DFT results

GW (G₀W₀@HSE06) gives CuAu-ordered copper aluminium diselenide (-1.6% uniaxial strain parallel to [110]) (remark: doubtful: the cell may not be fully relaxed) a calculated E$_{g}$^dir of 2.385 eV. In the lab, unstrained CuAlSe2 (chalcopyrite, I-42d) shows a band gap of 2.67 eV (298 K).